## reaction Ti(C6H6)2* → Ti(cyclo[CCHCHCHCHCH])(C6H6)* + H* on Si-terminated C54-TiSi2(111) precovered with 5.5 I per nm², A = 1.82 nm²
RPBE//rev-vdW-DF2 results
remark: the barrier may be too low, as DFT didn't follow the whole path; any barrier to entering the layer is left out
saddle-point energy with respect to the gaseous reactant: 1.94 eV

## silver interstitial in amorphous Al$_{2}$O$_{3}$, averaged over the lowest-energy site in each cell
r²SCAN results
remark: not checked against measurements; a learned potential made the glass
charge-state transition level (2+/+) referenced to the VBM: 0.20 eV
charge-state transition level (+/-) referenced to the VBM: 3.19 eV

## α-cristobalite SiO2(101) with 4.9 single silanols per nm², band of the free O-H stretch of hydrogen-bonded OH2 bonded to La (one mode per cell) at the reacting site after the step La-O-H* + Hf(NMe2)4 → La-O-Hf(NMe2)3* + HNMe2 (earlier: LaCp3 binds at O-H and loses Cp as CpH, then H2O replaces the grafted group's Cp with OH, releasing CpH (twice)), 1.6 nm² cell
rev-vdW-DF2 results
remark: other bonds also changed, which the equation doesn't show; the product may have lower forms
mean internuclear distance r of the bonds taking part in the stretch: 0.971 angstrom

## substitutional boron on an zirconium site in a-Zr$_{41}$Si$_{11}$N$_{48}$, site average
r²SCAN results
remark: not checked against measurements; a learned potential made the glass; some hops don't start from their lowest state; sites were chosen for an easy hop of the host's atom
vacancy exchange barrier with a neighboring Zr vacancy: 1.27 eV

## gaseous GaH3(NMe3), name: trihydrido(trimethylamine)gallium
G0W0@ωB97X-D3(BJ)//ωB97X-D3(BJ) results
remark: not checked against measurements
vertical ionization energy from occupied level 8 (counted from the HOMO, degenerate levels as one): 17.6 eV
vertical ionization energy from occupied level 9 (counted from the HOMO, degenerate levels as one): 20.8 eV
vertical ionization energy from occupied level 10 (counted from the HOMO, degenerate levels as one): 24.0 eV
vertical ionization energy from occupied level 11 (counted from the HOMO, degenerate levels as one): 24.6 eV
vertical ionization energy from occupied level 12 (counted from the HOMO, degenerate levels as one): 24.6 eV
vertical ionization energy from occupied level 13 (counted from the HOMO, degenerate levels as one): 29.8 eV

## monoclinic ZrO2 in P21/c, Ga on Zr's site next to Ga on Zr's site, charge -2
r²SCAN results
Bader charge of one Zr atom 4.2 Å from the defect center: 2.65 e
Bader charge of one O atom 4.4 Å from the defect center: -1.32 e

## reaction Ni(tmeda)(CH3)Cl* + H* → Ni(tmeda)Cl* + CH4* on Al-terminated Ni2Al3(10-11), tmeda: tetramethylethylenediamine
r2SCAN+rVV10//rev-vdW-DF2 results
remark: the same calculation in rev-vdW-DF2 missed its lab check; a bond is so stretched that an adsorbate may be little more than its pieces; the barrier may be far too high, as the path may not begin at the reactant's lowest pose; only an estimate, as no saddle converged; further bonds break past the saddle
E$_{a}$ relative to separately adsorbed reactants: 2.73 eV

## AlN, Li substitutional on Al ($\mathrm{Li_{Al}}$), charge 0, spin 1, about Cs symmetry, nucleus: Al with 4 N at 1.87 to 1.91 Å, 1.89 Å from the atom with the most spin, mean of 2 alike
HSE results
remark: the isotropic part lacks core polarization
smallest-magnitude principal component of A(²⁷Al): -12.1 MHz
principal ²⁷Al hyperfine coupling of second-largest magnitude: -13.5 MHz
largest-magnitude principal component of A(²⁷Al): -13.8 MHz

## MgO, Tc substitutional on Mg ($\mathrm{Tc_{Mg}}$), q = +2, S = 3/2, near-Oh symmetry
HSE results
total spin-up minus spin-down population of the Mg atoms: 0.02 electrons
total spin-up minus spin-down population of the O atoms: 0.60 electrons
total spin-up minus spin-down population of the Tc atoms: 2.38 electrons

## amorphous indium gallium oxide with an atomic In:Ga ratio of 2:1, Ga atom (bonded to 5 O; 3.98 Å from the defect) at an O vacancy (charge 0; the missing O was bonded to 3 In and 1 Ga; nearest metals In at 2.0 Å, In at 2.1 Å, In at 2.1 Å, Ga at 2.3 Å and Ga at 4.0 Å)
r²SCAN results
remark: such values missed their lab check; a learned potential made the glass; it may ionize in a larger cell
⁷¹Ga C_Q: 15.6 MHz
electric-field-gradient (EFG) asymmetry η: 0.62

## entrance-channel complex of the gas-phase MoOF$_{4}$ + Al(C$_{2}$H$_{5}$)$_{3}$ → MoO(C$_{2}$H$_{5}$)F$_{3}$ + Al(C$_{2}$H$_{5}$)$_{2}$F exchange reaction, spin singlet
ωB97M-V//ωB97X-D3(BJ) results
remark: not checked against measurements
H$_{rel}$ (298 K, separated reactants as zero): -39.1 kJ mol⁻¹

## gaseous CaI2, name: calcium diiodide
binary-encounter-Bethe (BEB) theory on G0W0 levels//ωB97X-D3(BJ) results
remark: this method missed its lab check
maximum total electron ionization cross section σ$_{max}$: 15.6 Å²

## polar orthorhombic HfO$_{2}$ in #29, La substitutional on Hf ($\mathrm{La_{Hf}}$), charge 0, spin 1/2, about C1 symmetry, nucleus: La with 8 O at 2.29 to 2.97 Å, part of the defect, 2.32 Å from the atom with the most spin
PBEsol on HSE06 geometries results
remark: a lower, rearranged state exists; the electron may be partly the host's own
atomic spin population (Voronoi partitioning): 0.035 electrons

## 4H-SiC in P63mc, S on C's site next to Si on C's site, 4H polytype, charge 0, C1 symmetry, local vibrational mode: the highest of 3, in a phonon gap
r²SCAN results
remark: its lab check passed, but had no case like this
mode frequency (harmonic): 687 1/cm
harmonic frequency with the defect's ²⁸Si replaced by ³⁰Si: 676 1/cm

## Al$_{7}$BN$_{8}$ in #8, Cr interstitial ($\mathrm{Cr_{i}}$), atomically ordered alloy, growth limit most favourable to defect formation, chromium chemical potential of 0 eV measured from the element
r2SCAN with HSE06 band edges results
remark: a lower state may be missing; an unsure finite-size correction; not checked against measurements
formation energy (charge +5, Fermi level at VBM): -2.78 eV
formation energy (charge +4, Fermi level at VBM): -3.41 eV
formation energy (charge +3, Fermi level at VBM): -3.53 eV

## single Ge vacancy in the near-interface region of HfO$_{2}$ on (001)-oriented Ge, 7.5 Å inside the Ge from Ge/HfO$_{2}$ interface 1 (top (001) face of Ge), site with 4 bonds to Ge
HISS results
remark: one site in one model; shallow levels aren't counted; a nearby site is lower; a lower state of another sort isn't counted
equilibrium trap charge state with E$_{F}$ at E$_{v}$ of Ge: 0.00 e
most stable charge state for a Fermi level at the Ge conduction-band edge: -3 e